First-principles data

With r2SCAN meta-GGA, we obtain for an extra Fe atom in amorphous Si3N4 (charge +3, mean over cells' lowest sites) (remark: this method missed its lab check; a learned potential made the glass; charge or spin leaves the guest in some cells; the guest binds to a flaw of the glass in some cells) a d<sub>min</sub>(Fe–X), X = any neighbouring atom of 1.93 Å.